Computed values

Formula	Symmetry	System	Method	Remark	Result
sapphire (Al2O3)	-	(C_Al–La_Al) defect complex, charge +2, spin 1/2, about C1 symmetry, nucleus: C with 3 O at 1.28 to 1.30 Å, part of the defect, 2.64 Å from the atom with the most spin	PBEsol on HSE06 geometries	-	carbon-13 contact hyperfine coupling 0.03 MHz; ¹³C anisotropic hyperfine parameter b (A∥ = a + 2b) 0.54 MHz; ∫(ρ↑ − ρ↓) dV over the atom's Voronoi cell -0.001 electrons
the reactant complex of the gas-phase abstraction Pt(CH3)2(CO)2 + NH2 → Pt(CH2)(CH3)(CO)2 + NH3	-	doublet	r2SCAN-D4//ωB97X-D3(BJ)	not checked against measurements	enthalpy minus the summed enthalpies of the isolated reactants, all at 298 K 0.0 kJ mol⁻¹
TaN	No. 187	vacancy-mediated migration of Bi, substituting for N, as a complex with a vacant N site	RPBE on r2SCAN geometries	not checked against measurements; a structure wasn't relaxed in its final electronic state; activation energies built on it missed their lab check	Em in the (001) plane 4.13 eV; upper bound on the migration barrier for three-dimensional diffusion 5.62 eV; highest saddle-point energy for solute jumps, relative to the most stable solute–vacancy pair 3.35 eV
one Br atom on suspended graphene with a hexavacancy whose 6 rim carbons are each passivated by one H	-	-	r2SCAN+rVV10	r2SCAN+rVV10 missed the one such barrier measured	E(TS) − E(sheet) − E(free atom) for passage through the sheet 1.12 eV; energy at the through-sheet transition state with respect to half a Br2 molecule 2.27 eV; transition-state energy for passing through, relative to an adatom on the pristine sheet 1.86 eV
beta-Si3N4	-	point defect Sr_Si, q = -2, Sr relaxed into a vacancy–Sr_i-like complex, phonon–electron scattering omitted, n_def = 1 × 10^20 cm^-3, directional avg.	r2SCAN + T-matrix and Boltzmann transport	this method missed its lab check on dopants that give free carriers; the defect's scattering is probably a little low; this method makes the pure crystal's conductivity far too high	200 K lattice thermal conductivity 84.4 W/m-K; 400 K lattice thermal conductivity 51.6 W/m-K; 600 K lattice thermal conductivity 39.3 W/m-K
wurtzite AlN	-	(Ga_Al–v_N) defect complex, charge -2, spin 1/2, about Cs symmetry, nucleus: Al with 4 N at 1.88 to 1.91 Å, 3.32 Å from the atom with the most spin, mean of 2 alike	HSE06	the isotropic part lacks core polarization	²⁷Al Fermi contact coupling A_iso 15.5 MHz; axial part b of the aluminum-27 hyperfine interaction (A∥ = A_iso + 2b) 1.05 MHz
pristine Ir(111) slab	-	band of the rock of SiH2 bonded to three Ir (mixed with the symmetric Ir-Si stretch of SiH2 bonded to three Ir; one mode per cell) at the reacting site before the step SiH3* → SiH2* + H* (earlier: SiH4 dissociates at its bond to H), slab model with a cell area of 1.0 nm²	r2SCAN+rVV10	such values missed their lab check in r2SCAN+rVV10; one H had left the Si atom beforehand, which the equation doesn't show	ω_harm 440 cm⁻¹
alpha-quartz SiO2(0001) carrying 9.7 geminal silanols per square nanometre	-	band of the O-H stretch of hydrogen-bonded OH bonded to Hf and Si (one mode per cell) at the reacting site after the step O-H* + HfCl4 → O-HfCl3* + HCl, slab model with a cell area of 1.4 nm²	r2SCAN+rVV10	the product may have lower forms	⟨d⟩ of the stretching bonds 0.991 Å; Cartesian interatomic force constant along the bond 37.4 eV/Å²; hydrogen-bonding distance r(H···O) 1.87 Å
single Ni adatom on the Rh(100) surface	-	-	RPBE	the same calculation in r2SCAN+rVV10 missed its lab check on metal adatoms	ΔE_ads from the free atom (negative = exothermic) -3.701 eV
4H-SiC	P63mc	Al on Si's site next to C on Si's site, 4H polytype, charge 0, spin 1/2, on the quasi-cubic site of Si and the quasi-cubic site of Si, about C1 symmetry, nucleus: Si with 4 C at 1.86 to 1.94 Å, 1.94 Å from the atom with the most spin	DD-PBE0 on HSE06 geometries	the isotropic part lacks core polarization	Si-29 contact hyperfine constant 19.5 MHz; silicon-29 dipolar hyperfine coupling constant (A∥ − A_iso)/2 -0.41 MHz
initially clean NiAl(110) after adsorption of 13.0 S atoms per nm²	-	in-plane supercell area: 0.92 nm2	rev-vdW-DF2//r2SCAN+rVV10	a rebuilt layer, which a real surface needn't reach; r2SCAN+rVV10 missed its lab check on level shifts; r2SCAN+rVV10's magnetism here may be an artefact	ΔWF vs. unmodified surface 0.63 eV
non-crystalline In–Ga–Zn oxide with [In]:[Ga]:[Zn] = 2:1:3	-	Zn atom (bonded to 4 O; 2.45 Å from the defect) at interstitial H (charge +1; as a hydroxyl; nearest metals In at 2.4 Å, Zn at 2.4 Å, Zn at 2.5 Å, Zn at 2.6 Å and Zn at 2.7 Å)	r2SCAN	such values missed their lab check; a learned potential made the glass; the sign means little, as η is near 1	⁶⁷Zn quadrupole coupling C_Q (eQV_zz/h) 14.8 MHz; quadrupole asymmetry parameter η 0.91